amorphous In-Ga-Zn oxide (In:Ga:Zn = 3:2:1), O atom (neighbours Ga at 1.81 Å (which has 4 O), In at 2.14 Å (6 O), In at 2.21 Å (5 O); 3.12 Å from the defect) at an O vacancy (charge 0; the missing O was bonded to 1 In, 1 Ga and 2 Zn; nearest metals Ga at 1.7 Å, Zn at 2.0 Å, In at 2.4 Å, Zn at 2.5 Å and Ga at 3.2 Å) | LAK on r2SCAN geometries (remark: such values missed their lab check; a learned potential made the glass) | ¹⁷O NMR quadrupolar coupling parameter C_Q 4.99 MHz | electric field gradient asymmetry parameter 0.83
cubic NiAl [Pm-3m, No. 221], Hf diffusion by exchange with a vacancy, starting from Hf_Ni + V_Ni, lowest-energy pair with Hf moved to the Al site | PBEsol on r2SCAN geometries (remark: not checked against measurements; the host rearranges differently round the pair and the lone vacancy) | solute–vacancy binding enthalpy at 0 K (positive when the pair is bound) 0.35 eV